DFT results

crystal & space group & functional & result \\
\hline
pyrite-type MgSe2 & - & r²SCAN & net moment 0.00 μB/atom \\
Pb2TiO4 & No. 135 & r2SCAN+U & volume 16.3 Å³/atom \\
Hf6Sn3C4 & No. 187 & r²SCAN & bulk modulus 152 GPa \\
LiGdHg7Zn7Se8S8 & Cm & r2SCAN+rVV10 & energy of formation -0.68 eV/atom \\